DFT results

According to r²SCAN+SOC, Hg1 Mg1 Te3 Zn1 [#156] (ordered P3m1 structure with 50% unlike-atom pairs) (remark: doubtful: it includes the strain energy of another functional's geometry) has an energy relative to the P3m1 ordering with 33% unlike pairs of 0.250 meV/atom.

At the SCAN level, Al1 Ga1 N2 [#156] (ordered P3m1 structure with 17% unlike-atom pairs) (remark: doubtful: it includes the strain energy of another functional's geometry) shows an energy relative to the P3m1 ordering with 33% unlike pairs of -0.075 meV/atom.